Simulation summary

At the r2SCAN+rVV10, from the optical spectrum level, monoclinic Hg4TaCl6 (C2/m) shows a Drude plasma frequency of 4.44 eV.